Computed values

Crystal; Symmetry; Theory; Remark; Excess enthalpy over a mechanical mixture of I4/mmm Ti8In and I4/mmm Mn8In [meV atom⁻¹]
Ti3Mn5In; Imm2, orthorhombic; MACE-MPA-0 (machine-learned potential); doubtful: the cell and its end members may not have kept one structure; -124.4